* Ca3AuN in Pm-3m, r2SCAN structure: PBEsol + Boltzmann transport with a constant mean free path (remark: the same calculation in r2SCAN missed its lab check; the mean Hall coefficient's sign depends on the scattering that is assumed) ordinary weak-field Hall coefficient at 295 K (negative if electron-like) -1.52 ×10⁻¹⁰ m³/C
* LaPdCd2 in Cmcm, r2SCAN structure, axes a < c < b: r²SCAN + spin-orbit coupling + Boltzmann transport with a constant relaxation time (remark: the same calculation in r2SCAN missed its lab check on Hall coefficients for a constant mean free path; a component's sign depends on the scattering that is assumed; so anisotropic that a polycrystal's value can lie far from the mean) ordinary weak-field Hall coefficient at 295 K (negative if electron-like) (field along a) -0.420 ×10⁻¹⁰ m³/C, ordinary weak-field Hall coefficient at 295 K (negative if electron-like) (field along b) 3.64 ×10⁻¹⁰ m³/C, ordinary weak-field Hall coefficient at 295 K (negative if electron-like) (field along c) 2.81 ×10⁻¹⁰ m³/C, ordinary weak-field Hall coefficient at 295 K (negative if electron-like) (averaged over directions) 2.01 ×10⁻¹⁰ m³/C